First-principles data

Formula & Space group & Case & Theory & Remark & Result \\
\hline
sinoite (Si$_2$N$_2$O) & - & oxygen antisite on the nitrogen site, lowest-energy configuration for each charge state & hybrid DFT (HSE06) & not checked against measurements & ΔE^f (q = -1, E$_F$ = E$_v$, hydrostatic, ΔV/V$_0$ = -1.5%) 22 meV; ΔE^f (q = -1, E$_F$ = E$_v$, hydrostatic, ΔV/V$_0$ = +1.5%) -18 meV; strain-induced shift in formation energy under -2% in-plane biaxial strain on (001), q = -1, E$_F$ = E$_{VBM}$ 282 meV; strain-induced shift in formation energy under +2% in-plane biaxial strain on (001), q = -1, E$_F$ = E$_{VBM}$ -271 meV; strain-induced shift in formation energy for charge state q = -1 with E$_F$ at the valence band maximum, uniaxial stress along [100], ε = -1% 44 meV; strain-induced shift in formation energy for charge state q = -1 with E$_F$ at the valence band maximum, uniaxial stress along [100], ε = +1% -51 meV \\
wurtzite GaN & P63mc & Ta on Ga's site, in its lowest form at each charge & hybrid DFT (HSE06) & not checked against measurements & ΔE^f (q = +1, E$_F$ = E$_v$, hydrostatic, ΔV/V$_0$ = -1.5%) 113 meV; ΔE^f (q = +1, E$_F$ = E$_v$, hydrostatic, ΔV/V$_0$ = +1.5%) -108 meV; strain-induced shift in formation energy under -2% in-plane biaxial strain on (001), q = +1, E$_F$ = E$_{VBM}$ 373 meV; strain-induced shift in formation energy under +2% in-plane biaxial strain on (001), q = +1, E$_F$ = E$_{VBM}$ -234 meV; formation energy at -1% strain under [100] uniaxial stress relative to the unstrained crystal, charge state +1, energetically most favourable orientation, Fermi level at the valence band maximum 83 meV; formation energy at +1% strain under [100] uniaxial stress relative to the unstrained crystal, charge state +1, energetically most favourable orientation, Fermi level at the valence band maximum -48 meV \\
rock-salt ZrN & Fm-3m & Al on Zr's site & DFT (PBEsol) & not checked against measurements & formation energy change ΔE$_{form}$ for a -1.5% hydrostatic change in cell volume -138 meV; formation energy change ΔE$_{form}$ for a +1.5% hydrostatic change in cell volume 129 meV; E$_f$(ε) − E$_f$(0) for biaxial strain ε = -2% in the (001) plane -355 meV; E$_f$(ε) − E$_f$(0) for biaxial strain ε = +2% in the (001) plane 224 meV; change in defect formation energy at -1% strain under uniaxial stress along [100] -69 meV; change in defect formation energy at +1% strain under uniaxial stress along [100] 52 meV \\
tetragonal GeO$_2$ & - & silicon–vacancy defect pair ($\mathrm{Si_{Ge}}$–$\mathrm{v_{Ge}}$), lowest-energy configuration for each charge state & hybrid DFT (HSE06) & the supercell may bias an open shell's anisotropy; not checked against measurements & ΔE^f (q = -3, E$_F$ = E$_v$, hydrostatic, ΔV/V$_0$ = -1.5%) 83 meV; ΔE^f (q = -3, E$_F$ = E$_v$, hydrostatic, ΔV/V$_0$ = +1.5%) -101 meV; strain-induced shift in formation energy under -2% in-plane biaxial strain on (001), q = -3, E$_F$ = E$_{VBM}$ 322 meV; strain-induced shift in formation energy under +2% in-plane biaxial strain on (001), q = -3, E$_F$ = E$_{VBM}$ -396 meV; formation energy at -1% strain under [100] uniaxial stress relative to the unstrained crystal, charge state -3, energetically most favourable orientation, Fermi level at the valence band maximum 56 meV; formation energy at +1% strain under [100] uniaxial stress relative to the unstrained crystal, charge state -3, energetically most favourable orientation, Fermi level at the valence band maximum -43 meV \\